First-principles data

When the band of the Si-O stretch of OH bonded to Si (mixed with the motion of the slab's own bonds; the higher in wavenumber of 2 such; 2 modes per cell) at the reacting site after the step O-H* + HfCl4 → O-HfCl3* + HCl on α-cristobalite SiO2(101) with 4.9 single silanols per nm² (1.6 nm² cell) is calculated with PBEsol (remark: not checked against measurements; the product may have lower forms; rough, from few k-points), the total in-plane IR intensity per cell (both components added) is 170 km/mol.